formula, symmetry, case, method, remark, step dipole moment per repeat unit (positive when it reduces the work function) [D]
Co, P63/mmc, "close-packed steps (A and B in turn) on the (0001) surface, unreconstructed, one layer high, from the vicinal (01-14) surface with terraces 4.2 Å wide, mean of two alternating steps", PBEsol, such dipoles came out smaller than the few measured ones, 0.162
Mo, Im-3m, "step along [001] on the (110) surface, unreconstructed, one layer high, from the vicinal (320) surface with terraces 11.1 Å wide", LDA on rescaled PBEsol geometries, such dipoles came out smaller than the few measured ones, 0.240
iridium, Fm-3m, "[011] step on the (100) surface, obtained from the unreconstructed stepped (5 -1 1) surface with single-layer steps and 6.8 Å terraces", PBEsol, such dipoles came out smaller than the few measured ones, 0.120
copper, Fm-3m, "[1-10] step on the (110) surface, obtained from the unreconstructed stepped (9 9 -1) surface with single-layer steps and 16.1 Å terraces", LDA on rescaled PBEsol geometries, "rough, as it depends on the slab's thickness; such dipoles came out smaller than the few measured ones", -0.034
nickel disilicide, -, "close-packed A-step edge (square microfacet) on the (111) face, unreconstructed fluorite lattice, single-height step modelled by a stepped (112) surface, terraces 8.8 Å across capped by a whole Si-Ni-Si triple layer, third most favourable edge in PBEsol with chemical potentials halfway between their limits, 4-coordinate Ni as the most undercoordinated atom, 1 Si atom missing per repeat compared with the bulk and terraces", PBEsol, "rough, as it depends on the slab's thickness; such dipoles came out smaller than the few measured ones", 0.059
tungsten disilicide, -, "[3-31] step on the (110) surface, C11b structure, unreconstructed, one layer high, from the vicinal (4 3 -3) surface with terraces 7.9 Å wide", r²SCAN+rVV10 on rescaled PBEsol geometries, such dipoles came out smaller than the few measured ones, -0.026
nickel monoaluminide, Pm-3m, "step (edge ∥ [011]) on the (100) surface (Al termination), unreconstructed, one layer high, from the vicinal (5 -1 1) surface with terraces 10.1 Å wide, second lowest-energy edge termination in PBEsol at midway chemical potentials, whose least coordinated atom is Al with 6 neighbours, stoichiometric", r²SCAN+rVV10 on rescaled PBEsol geometries, such dipoles came out smaller than the few measured ones, 0.050
cobalt disilicide, -, "close-packed A-step edge (square microfacet) on the (111) face, fluorite phase, monolayer step from vicinal (335), unreconstructed 11.9 Å terraces topped by an intact Si-Co-Si triple layer, PBEsol-preferred edge termination at the middle of the chemical potential range, its most undercoordinated atom Si with 5 neighbors, 1 extra Si per repeat unit beyond bulk and terraces", RPBE on rescaled PBEsol geometries, such dipoles came out smaller than the few measured ones, 0.228